Simulation summary

DFT (r2SCAN) gives orthorhombic Ir2Rh [Immm] a density of 19.24 g/cm³, a mean distance to the nearest neighbour of 2.692 Å, a lattice constant a of 2.708 Å, a lattice constant b of 3.829 Å, a lattice constant c of 8.113 Å and a mean distance from the Rh site to its 12 nearest neighbours of 2.709 Å.